Calculated properties

crystal, symmetry, case, functional, remark, result, measured
2H-SnS2, P-3m1, "sheet, 1 layer", HSE06@PBE, -, electron affinity 4.91 eV, SnS2 (P-3m1): electron affinity = 4.24 eV
LaNi4Ga6, P-6m2, -, r2SCAN, -, density of states within about 0.4 eV of the Fermi level 0.405 states/eV per atom, -
Mo2Si3C5, "Imm2, #44", "(010) surface plane, 22.9 Å film", PET-MAD-S 1.6 (machine-learned potential), -, surface energy 1.76 J/m², -
Mn2IrN, "P-6m2, #187", "(11-20) surface plane, 4.0 Å film", r2SCAN, "doubtful: the cells may be in different spin or electronic states, so their differences needn't come from the stated change", surface energy 1.85 J/m², -
InNiBi, "F-43m, #216", "(110) surface plane, 4.5 Å film", optPBE-vdW, -, work function 4.23 eV, -
K2NaTlI4, "P2/m, #10", "S_I (next to 3 K, 2 Na and 1 Tl), 1 in 16", r2SCAN, -, net spin moment of the cell 1 μB; largest spin moment on one atom 0.347 μB, -
Sc3Se2S, "Immm, #71", "(100) surface plane, 5.6 Å film", r2SCAN, -, surface energy 0.96 J/m², -
HfMo2N3, "P6322, #182", -, PBEsol, -, formation energy -0.93 eV per atom, -
Hf2TiNbSi8, C222, "neutral Hf-on-Si antisite (next to 3 Hf, 1 Nb, 9 Si and 1 Ti), 36-atom cell", rev-vdW-DF2, -, density of states within about 0.4 eV of the Fermi level 0.343 states/eV per atom, -
Ba2SeTe, "Pmmn, #59", "(010) surface plane, 10.2 Å film", SCAN+rVV10, doubtful: it includes the strain energy of another functional's geometry, surface energy 0.38 J/m², -
GdNi2Pd2In, "Imm2, #44", -, AM05+U, doubtful: it includes the strain energy of another functional's geometry, energy of mixing from GdNi4In and GdPd4In in the F-43m structure 0.450 meV/atom, -
TiMo3, "Immm, #71", "(010) surface plane, 6.6 Å film", PBEsol, -, surface energy 3.02 J/m², -
Nb4Cr4Sn, "Imm2, #44", -, PET-OMat-S (machine-learned potential), -, bulk modulus 173 GPa, -
InNiO3, "Pnma, #62", "(001) surface plane, 10.2 Å film", BEEF-vdW, doubtful: it includes the strain energy of another functional's geometry, surface energy 1.14 J/m², -
NiAu4Cu2, "I4/mmm, #139", "neutral Au_Ni, 28-atom cell, from the pure elements", r2SCAN, -, formation energy 0.14 eV, -
Ca2Rh6B, "Fm-3m, #225", "neutral V_Rh, 36-atom cell, from the pure elements", HSE06, doubtful: it includes the strain energy of another functional's geometry, formation energy 1.51 eV, -
SrCu4Sn2, "I4/mcm, #140", "(101) surface plane, 14.0 Å film", SOGGA, -, density of states within about 0.2 eV of the Fermi level 0.364 states/eV per atom, -
LiRuO3, "C2/m, #12", "N_O (site 2 of 2), 5.56% N", PBEsol, doubtful: the result may have an error that comes from the set-up or the analysis, mean distance from the doped site to its 4 nearest neighbours 2.070 Å, -
Sn3As2S6, "P-3, #147", "(10-11) surface plane, 8.8 Å film", r2SCAN, -, ionization energy 4.91 eV, -
CaMnNiP2, "I-4m2, #119", "neutral V_Mn, 25-atom cell", HSE06, -, density of states within about 0.4 eV of the Fermi level 0.286 states/eV per atom, -
AuGaTe3, "P-1, #2", "(010) surface plane, 12.8 Å film", PBEsol, -, electron affinity 4.60 eV, -
Sc2Pt2Ga, "Immm, #71", "(100) surface plane, 4.2 Å film", r2SCAN, -, mean distance to the nearest neighbour 2.591 Å; distance between the film's outermost nuclei 2.819 Å; shortest distance between two atoms 2.551 Å, -
CsRbHg3Sn2S8, "P1, #1", -, MACE-MPA-0 (machine-learned potential), doubtful: it relaxed to a cell whose proportions differ from the given one's by over 8%, elastic Debye temperature 97.83 K, -
RhCoAl2, Fm-3m, "neutral Rh-on-Co antisite, 32-atom cell, from the pure elements", HSE06, doubtful: it includes the strain energy of another functional's geometry, formation energy -1.88 eV, -